Computed values

| compound | case | theory | remark | result |
|---|---|---|---|---|
| a-Al2O3 (7.2 OH/nm²) | reaction Ru(cymene)(chd) → Ru(cymene)* + chd (Ru(cymene)(chd) = (1,3-cyclohexadiene)(p-cymene)ruthenium), supercell area of 1.11 nm² | HSE06-D3(BJ)//r2SCAN+rVV10 | r2SCAN+rVV10 missed its lab check on barriers; a lower path may exist; crowded by its periodic images; includes a surface proton's move; one patch of a glass that a learned potential made; the products lie above the transition state; the saddle may be that of another motion; the slab has a lower form | activation barrier from the adsorbed state 1.51 eV |
| clean α-MoO3(010) surface | ligand transfer O* + SF4 → O-SF3* + F*, which hands F to a top Mo atom (originally bonded to 6 O), cell area 1.29 nm² | ωB97M-V//r2SCAN+rVV10 | not checked against measurements; a lower path may exist; the slab may be too thin | activation energy from the adsorbed state 0.97 eV; transition-state energy relative to the separated reactants 0.62 eV; reverse reaction barrier 0.07 eV; largest cumulative energy rise between any state and a later one on the reaction pathway 0.97 eV |
| amorphous Ta2O5 with 4.7 OH per nm², carrying the product of O-H* + Ru(dmbd)(CO)3 → O-Ru(CO)3(dmbd·H)* | reaction Ru(CO)3(dmbd·H)* + H2 → RuH(CO)3* + dmbd·H2, 1.27 nm² cell | rev-vdW-DF2//r2SCAN+rVV10 | not checked against measurements; a higher saddle may lie on the way; one patch of a glass that a learned potential made; the precursor's own reaction is doubtful; the slab has a lower form | activation barrier from the adsorbed state 0.85 eV; transition-state energy relative to the separated reactants 0.74 eV |
| α-cristobalite SiO2(101) with 4.9 single silanols per nm² | etch step (*O)2GeF2 + HCl(g) → (*O)GeClF2 + *OH (HCl breaking the Ge-O back bond; once the site has reacted with 1 HF; Ge in place of the reacting Si atom), 1.63 nm² cell | rev-vdW-DF2//r2SCAN+rVV10 | r2SCAN+rVV10 missed its lab check on barriers | activation energy from the adsorbed state 0.93 eV; transition-state energy relative to the separated reactants 0.54 eV; Ea,rev 1.03 eV |
| Si(100)-(2×1), with one NH2 and one H on each dimer, and every NH2 on the same side of the row | reaction N-H* + ZrCl4 → N-ZrCl3* + HCl (first ligand exchange), 1.18 nm² cell | r2SCAN+rVV10 | this method missed its lab check on barriers; a higher saddle may lie on the way | activation energy from the adsorbed state 1.14 eV; transition-state energy relative to the separated reactants -0.68 eV; reverse barrier (from an intermediate) 0.47 eV; overall energy barrier including desorption (largest rise from any state to a subsequent one) 1.83 eV |
| Mo(110) with 5.4 Cl per nm² on its terrace | etch step *MoCl2 + *Cl → MoCl3(g) (the Mo is an adatom, and takes Cl from the terrace), 1.12 nm² cell | rev-vdW-DF2//r2SCAN+rVV10 | not checked against measurements; a structure isn't fully relaxed | activation energy 0.91 eV; energy barrier of the back reaction from the adsorbed products 0.15 eV |
| H-terminated Si(001)-(2×1) except at the reaction site | reaction Ga(CH3)3(g) → Ga(CH3)2* + CH3* (dissociative adsorption; Ga(CH3)2 goes to the Ge atom and CH3 to the Si atom) at the two atoms of one dimer (bare Si and bare Ge), surface supercell of 2.36 nm² | r2SCAN+rVV10 | this method missed its lab check on barriers; no saddle was found; the barrier from the intact adsorbed state is unknown | barrier height with respect to the start of the path 0.00 eV |
| AlN(10-10), outermost Al atoms each bonded to one NH2, outermost N atoms each bonded to one H | reaction N-AlMeCl* + NH3 → N-AlCl(NH2)* + CH4 (co-reactant's ligand exchange; following N-H* + AlMe2Cl → N-AlMeCl* + CH4; the grafted Al is bonded to one N and one NH2 of the surface), surface supercell of 0.93 nm² | RPBE//r2SCAN+rVV10 | r2SCAN+rVV10 missed its lab check on barriers | activation energy from the adsorbed state 1.48 eV; transition-state energy relative to the separated reactants 1.54 eV; reverse barrier height with respect to the products in their adsorbed state 2.44 eV; overall energy barrier including desorption (largest rise from any state to a later one) 1.54 eV |